Computed values

## amorphous InGaZnO_x (In/Ga/Zn molar ratio 1/2/1), Zn atom (bonded to 4 O; 3.80 Å from the defect) at an O vacancy (charge 0; the missing O was bonded to 2 Ga and 1 Zn; nearest metals Ga at 1.5 Å, Ga at 1.6 Å, Zn at 2.1 Å, Zn at 3.4 Å and Ga at 3.5 Å)
r²SCAN results
remark: not checked against measurements; a learned potential made the glass; with the core hole its sign may differ
initial-state contribution to the Zn 1s binding energy shift from the average over Zn atoms in the defect-free film: -0.07 eV
Zn 1s BE shift (initial state only, same atom, defective minus pristine): 0.00 eV

## amorphous In-Zn oxide (In:Zn = 1:5), Zn atom (bonded to 4 O; 3.37 Å from the defect) at interstitial H (charge -1; as H on metal; nearest metals Zn at 1.6 Å, In at 2.1 Å, Zn at 2.6 Å, Zn at 3.2 Å and Zn at 3.2 Å)
r²SCAN results
remark: not checked against measurements; a learned potential made the glass; usually not the lowest form at this charge; without the cell's charged background, about 0.2 eV higher per unit of positive charge; with the core hole its sign may differ
initial-state contribution to the Zn 1s binding energy shift from the average over Zn atoms in the defect-free film: 0.20 eV
Zn 1s BE shift (initial state only, same atom, defective minus pristine): -0.23 eV

## low-density a-InGaZnO₄ model with ρ = 5.53 g·cm⁻³, Zn atom (bonded to 4 O and 1 H; to 5 O without the defect; 1.77 Å from the defect) at an O vacancy holding one H (charge +1; as H on metal; the missing O was bonded to 1 In, 1 Ga and 1 Zn; nearest metals Ga at 1.7 Å, Zn at 2.0 Å, In at 2.3 Å, Ga at 2.8 Å and Ga at 3.3 Å)
r²SCAN results
remark: not checked against measurements; a learned potential made the glass; includes a lasting rearrangement of the glass; without the cell's charged background, about 0.2 eV higher per unit of positive charge; with the core hole its sign may differ
initial-state contribution to the Zn 1s binding energy shift from the average over Zn atoms in the defect-free film: 0.63 eV
Zn 1s BE shift (initial state only, same atom, defective minus pristine): 0.90 eV

## amorphous In-Zn oxide (In:Zn = 1:3), Zn atom (bonded to 4 O; 2.36 Å from the defect) at interstitial H (charge +1; as a hydroxyl; nearest metals Zn at 2.4 Å, Zn at 2.5 Å, Zn at 2.5 Å, Zn at 2.5 Å and In at 2.6 Å)
r²SCAN results
remark: not checked against measurements; a learned potential made the glass; without the cell's charged background, about 0.2 eV higher per unit of positive charge; with the core hole its sign may differ
initial-state contribution to the Zn 1s binding energy shift from the average over Zn atoms in the defect-free film: 0.55 eV
Zn 1s BE shift (initial state only, same atom, defective minus pristine): 0.09 eV